## TaN(100) (cubic, clean, distorted), C atom (in CHO2; bonded to H and 2 O) of reacted HCOOH (split into CHO2 (on Ta) and H (on N)), coverage 0.65 per nm²
r2SCAN ΔSCF on r2SCAN+rVV10 geometries results
remark: not checked against measurements; the thin slab distorts; the surface is metastable, as it has a lower form; the slab is probably too thin, so it may be 0.4 eV off; other products may be lower
shift in carbon 1s binding energy, after addition of the substrate's work function before adsorption, from that of carbon bonded to H and 2 O in HCOOH vapour: -4.89 eV
initial-state part of the C 1s shift (relative to C bonded to H and 2 O in gaseous HCOOH, after adding the adsorbate-free surface's work function): 0.22 eV
final-state (screening) part of the C 1s shift (relative to C bonded to H and 2 O in gaseous HCOOH, after adding the adsorbate-free surface's work function): -5.11 eV